First-principles data

Formula	Case	Theory	Remark	Energy with respect to AbA BcA stacking [meV per unit cell]	Interlayer distance between facing atomic planes [Å]	Electrostatic potential of the top vacuum region relative to the bottom one [mV]	Interlayer C-mode frequency (rigid-layer approximation) [cm-1]	Wavenumber of the rigid-layer breathing mode [cm-1]	Δne transferred from the lower to the upper layer [×10¹² cm⁻²]
parallel bilayer of SnS2 on H-MoTe2 in AbA CaB stacking	stacking listed bottom to top, anions in uppercase, layers strained to a common in-plane lattice constant	r2SCAN+rVV10	not checked against measurements; rough, as the gap is nearly or fully closed	24.41	3.391	-4.7	12.7	26.6	1.19